Calculated properties

compound & space group & case & method & remark & result \\
\hline
MgBi2Te4 & R-3m & neutral Bi vacancy, 28-atom cell, from the pure elements & SevenNet-0 (machine-learned potential) & doubtful: it includes the strain energy of another functional's geometry & formation energy E$_{f}$ 1.26 eV \\
ScZr$_{7}$ & Immm & (010) surface, 9.8 Å thick film & N12 & doubtful: it includes the strain energy of another functional's geometry & γ$_{surf}$ 1.94 J/m² \\
Be3N2 & P63/mmc & (10-10) surface, 9.8 Å film & BLYP & doubtful: it includes the strain energy of another functional's geometry & γ$_{surf}$ 1.35 J/m² \\
NaReF6 & Fm-3m & (001) surface, 4.2 Å film & DFT-LDA & - & magnetic moment per atom 0.25 Bohr magnetons per atom \\
Ta$_{4}$NbC$_{4}$ & I4/m & - & DFT-LDA & - & average DOS within approximately ±0.2 eV of the Fermi level 0.356 states/eV per atom \\
InAl$_{3}$As$_{2}$Sb$_{2}$ & R3m & (11$\bar{2}$0) surface, 10.6 Å thick film & HSE06 hybrid DFT & - & calculated band gap 1.20 eV \\
MgWPd$_{6}$ & P4/mmm & - & HSE06 hybrid DFT & - & average DOS within approximately ±0.4 eV of the Fermi level 0.266 states/eV per atom \\
TaTe2 & P-6m2 & sheet, 4 layers & DFT-LDA & doubtful: the cells may differ in a second way, such as a distortion that only some of them made, so their differences needn't come from the stated change & E$_{vac}$ − E$_{F}$ 5.29 eV \\